| Formula | Space group | Case | Method | Remark | Result |
|---|---|---|---|---|---|
| InGaNAs | R3m, rhombohedral | - | DFT (LDA) | - | density of states within about 0.2 eV of the Fermi level 0.103 states/eV per atom |
| CrTaTe₄ | Pmn2₁, orthorhombic | sheet, layer count 2 | r2SCAN+rVV10 | - | magnetic moment 0.49 μB/atom |
| InGa₂AlP₄ | Amm2, orthorhombic | - | DFT-PBEsol | - | hole mass (harmonic mean over directions) 0.239 m_e |
| InS (indium monosulfide) | P6₃/mmc, hexagonal | sheet, layer count 4 | HSE06@PBE | - | electron affinity 4.60 eV |
| Al₂InAs₂Sb | I4̄m2, tetragonal | - | DFT-PBEsol | - | volume 26.7 Å³/atom |
| CuPt-ordered In₀.₅Ga₀.₅As | - | - | DFT-PBEsol | doubtful: it includes the strain energy of another functional's geometry | formation energy -0.22 eV/atom |
| Al4P3As | R3m | Ge substituting for Al (site 3 of 4), 1 in 16 | DFT-PBE | - | calculated gap between filled and empty levels 0.000 eV |
| FeB₄ (iron tetraboride) | Pnnm, orthorhombic | (001) face, film thickness 9.0 Å | DFT-r2SCAN | doubtful | work function 5.45 eV |
| Sb₂STe₂ | R3m, rhombohedral | sheet, 1-layer | DFT (LDA) | doubtful | ionization potential 5.08 eV |
| 2H-silicon carbide | - | N replacing C, 1/18 substitution | SCAN | doubtful: it includes the strain energy of another functional's geometry | substitution energy 0.66 eV |
| CdSnTe₂ | R3̄m, rhombohedral | (112̄0) face, film thickness 4.4 Å | DFT (LDA) | doubtful: it includes the strain energy of another functional's geometry | surface energy 0.27 J/m2 |
| B27 titanium monosilicide | - | (100) face, film thickness 13.1 Å | vdW-DF-C09 | - | work function 2.84 eV |
| NiCuIn | P3m1 | (11-20) surface, 4.3 Å film | DFT-PBE | - | density of states within about 0.2 eV of the Fermi level 0.793 states/eV per atom |
| ordered PdSi₀.₂₅Ge₀.₇₅ | R3, rhombohedral | - | PW91 | doubtful: it includes the strain energy of another functional's geometry | formation energy -0.32 eV/atom |
| PtNiSi₂ | P4mm, tetragonal | (110) face, film thickness 4.6 Å | DFT-PBE | - | density of states within about 0.2 eV of the Fermi level 0.239 states/eV per atom |
| ordered Ge₀.₅Si₀.₅O₂ | Cmmm, orthorhombic | (100) face, film thickness 6.1 Å | HSE06@PBE | - | electron affinity 4.47 eV |